Simulation summary

We ran MACE-MPA-0+D3(BJ) (machine-learned potential) on LaBiO₄ (space group C2/c) and found that its bulk elastic modulus is 115 GPa.
We ran PET-OMAD-S (machine-learned potential) on NbRuMo₂ (space group Imm2) and found that its bulk elastic modulus is 245 GPa.
We ran DFT (PBEsol) on NaTlAu₂Te₂ (space group P3̄m1) and found that its bulk elastic modulus is 38 GPa.
When K₃MgCoBiO₆ (space group C2) is calculated with SevenNet-l3i5 (machine-learned potential), the bulk elastic modulus is 77 GPa.
When Sn2CAs4 (space group Aea2) is calculated with DFT (PBEsol), the bulk elastic modulus is 22 GPa.
When SnTaNbS₄O₂ (space group Cm) is calculated with SevenNet-0 (machine-learned potential), the bulk elastic modulus is 54 GPa.
When ZrPtIn (space group F-43m) is calculated with PET-OMAD-S (machine-learned potential), the bulk elastic modulus is 125 GPa.
When Cd3Zn2Se2Te3 (space group Imm2) is calculated with Stillinger-Weber (force field), the bulk elastic modulus is 50 GPa.
When VAgGa (space group P4/nmm) is calculated with DFT (PBEsol), the bulk elastic modulus is 137 GPa.
We ran SevenNet-0 (machine-learned potential) on K₃Au₂I (space group P4/mmm) and found that its bulk elastic modulus is 15 GPa.
We ran SevenNet-0 (machine-learned potential) on Sc₅AlN₆ (space group Pmmm) and found that its bulk elastic modulus is 202 GPa.
We ran DFT (PBEsol) on TaPt2Ag (space group P4/mmm) and found that its bulk elastic modulus is 229 GPa.